Task: estimate the r²SCAN+rVV10 result for olivine-type LiO4ScSi.
Answer: calculated band-gap energy 5.29 eV

Task: estimate the Boltzmann equation in r²SCAN+U result for As2F2MgO8V2 in No. 1.
Answer: proportion of κ_lat due to intermode phonon tunnelling at room temperature (Boltzmann transport, r²SCAN+U) 25.79 % and r2SCAN+U BTE mode-averaged phonon linewidth normalized by frequency at room temperature 3.50 %

Q: What does r²SCAN give for SbTeY2 in No. 166?
A: The 800 nm reflectivity contrast between light polarizations is 1 points.

Task: estimate the r²SCAN result for PbZrO4 in P21.
Answer: mean atomic volume 12.7 A^3/atom